Computed values

Formula; Case; Theory; Hirshfeld spin population ρ_s(Cp); Integrated Hirshfeld spin density on the methyl group; Minimum Hirshfeld spin population of an individual coordinated CO; Highest integrated spin density on one carbonyl ligand (Hirshfeld partitioning)
gaseous FeCpMe(CO)2⁻; doublet, anion of: dicarbonyl(cyclopentadienyl)(methyl)iron; ωB97X-D3(BJ); 0.12; -0.04; -0.04; 0.13